amorphous InGaZnO4 of low density (4.75 g/cm³), O atom (of a hydroxyl; neighbours Ga at 1.92 Å (which has 4 O), Ga at 1.96 Å (4 O); H at 0.967 Å; 0.97 Å from the defect) at an O vacancy holding two H (charge +2; as one H on metal and a hydroxyl; the missing O was bonded to 2 In and 1 Ga; nearest metals Ga at 1.7 Å, In at 2.0 Å, In at 2.4 Å, Ga at 3.3 Å and Zn at 3.8 Å) / LAK on r2SCAN geometries (remark: such values missed their lab check; a learned potential made the glass) / quadrupole coupling C_Q of ¹⁷O 7.86 MHz / field-gradient asymmetry η 0.76